When Y2Ni2SiTe [R3m] is calculated with GGA-PBE, the hole conductivity effective mass (directional harmonic mean) is 0.343 m0.
When ordered Hf0.125Zr0.125Ti0.75O2 [P1] is calculated with LDA (remark: doubtful), the hole conductivity effective mass (directional harmonic mean) is 2.950 m0.
We ran r²SCAN on Na6AgAuO2 [Fm-3m] and found that its hole conductivity effective mass (directional harmonic mean) is 0.571 m0 and its alloy formation enthalpy from the Pm-3m parent compounds Na3AuO and Na3AgO is 0.122 meV per atom.
When Li3PSeS3 [Cm] is calculated with PBE+D3(BJ) (remark: doubtful), the hole conductivity effective mass (directional harmonic mean) is 1.224 m0.
We ran mBJ on SrPbZrHfO6 [I-4] (remark: doubtful) and found that its hole conductivity effective mass (directional harmonic mean) is 1.652 m0.
We ran GLLB-SC on SnGeSi4 [C222_1] and found that its hole conductivity effective mass (directional harmonic mean) is 0.178 m0.
We ran rev-vdW-DF2 on H5P3O10 [P-1] (remark: doubtful) and found that its hole conductivity effective mass (directional harmonic mean) is 7.114 m0.
We ran PBEsol+D3(BJ) on a freestanding sheet of ordered Cd0.5Mg0.5Cl2 [C2/m] (N = 3 layers) (remark: doubtful) and found that its hole conductivity effective mass (directional harmonic mean) is 1.905 m0.